Calculated properties

According to GGA-PBEsol, BSi$_{2}$P (I-42d) has a calculated direct gap E$_{g}$,dir of 0.226 eV.